amorphous InGaZnO4, O atom (bonded to 3 In and 1 Ga; 3.34 Å from the defect) at an O vacancy (charge +2; the missing O was bonded to 1 In, 2 Ga and 1 Zn; nearest metals Ga at 2.3 Å, In at 2.4 Å, Ga at 2.5 Å, Ga at 2.8 Å and Zn at 2.9 Å) by r2SCAN (remark: not checked against measurements; a learned potential made the glass; without the cell's charged background, about 0.2 eV higher per unit of positive charge; with the core hole its sign may differ) → initial-state O 1s binding energy relative to the average for oxygen in the defect-free film 0.09 eV, initial-state O 1s core-level binding energy shift relative to the same atom in the defect-free structure 0.26 eV
amorphous In-Zn oxide (In:Zn = 1:3), O atom (bonded to 1 In and 3 Zn; 3.42 Å from the defect) at an O vacancy (charge 0; the missing O was bonded to 1 In and 3 Zn; nearest metals Zn at 1.8 Å, Zn at 1.8 Å, Zn at 1.8 Å, In at 2.2 Å and Zn at 3.1 Å) by r2SCAN (remark: not checked against measurements; a learned potential made the glass; includes a lasting rearrangement of the glass; with the core hole its sign may differ) → initial-state O 1s binding energy relative to the average for oxygen in the defect-free film -0.14 eV, initial-state O 1s core-level binding energy shift relative to the same atom in the defect-free structure -0.16 eV